Simulation summary

| crystal | symmetry | case | method | result |
|---|---|---|---|---|
| PtMo12S24 (platinum molybdenum sulfide) | P3m1 | - | HSE06+D3 | magnetic moment per atom 0.0 μB/atom |
| L21 MnPbRh2 | - | - | r²SCAN | shear modulus 51 GPa; E 140 GPa |
| MgPdAl intermetallic | Pnma | - | r²SCAN | shear modulus 32 GPa; E 86 GPa |
| Na2O4PRb | I-42m | - | r²SCAN | ρ 3.23 g/cm3; energy relative to the most stable decomposition products 2 meV atom⁻¹; energy of cohesion 4.57 eV per atom |
| NiMo2O7 (nickel molybdenum oxide) | P-1 | - | HSE06 | ΔEf -1.8 eV per atom |
| NaTa4Sb2 | I4/mmm | - | r2SCAN+rVV10 | computed VBM–CBM gap 0.0 eV |
| Ru3OsP4 (ruthenium osmium phosphide) | Pm | (011) facet | RPBE | energy of hydrogen adsorption with the revised Perdew–Burke–Ernzerhof (RPBE) functional -0.28 eV |
| Ti31S32 (titanium sulfide) | Cm | - | r2SCAN, with faces that a learned potential relaxed and DFT didn't | formation energy of a 5 nm nanoparticle from MLIP-relaxed slabs (no DFT relaxation) -1.452 eV per atom |